DFT results

α-cristobalite SiO2(101) terminated by 4.9 non-geminal single silanol groups per nm², reaction O-Mn(C5H5)* + NH3 → O-Mn(NH2)* + CpH (co-reactant's ligand exchange; following O-H* + MnCp2 → O-Mn(C5H5)* + CpH; the grafted Mn is bonded to one O and one OH of the surface), 1.63 nm² cell by r²SCAN+rVV10 (remark: not checked against measurements; the reference surface isn't in its lowest form) -> pre-reaction adsorption energy, negative when bound -0.99 eV, reaction energy with both reactants and products at infinite separation 0.51 eV, reaction energy from separated reactants to adsorbed products, before desorption -0.19 eV, E_des (product) 0.70 eV
Ge(110):H (1 H per top Ge), etch step (*Ge)(*GeH)GeF2 + HCl(g) → (*GeH)GeClF2 + *GeH (HCl breaking the Ge-Ge back bond; once the site has reacted with 1 HF), 1.36 nm² cell by HSE06-D3(BJ)//r²SCAN+rVV10 with a ωB97M-V cluster correction (remark: not checked against measurements) -> initial-state adsorption energy Ead (negative for binding) -0.21 eV, product energy minus the sum of the isolated reactant energies -0.70 eV
β-Si3N4 (0001) surface with NH2 and NH densities of 6.0 and 6.0 nm⁻², respectively, reaction N-H* + HfBr4 → N-HfBr3* + HBr (first ligand exchange), 1.50 nm² cell by HSE06-D3(BJ)//r²SCAN+rVV10 (remark: not checked against measurements) -> pre-reaction adsorption energy, negative when bound -1.49 eV